r²SCAN predicts that AsMoN (space group C2/m) has an average distance from the N site to its 6 nearest neighbors of 2.329 angstrom.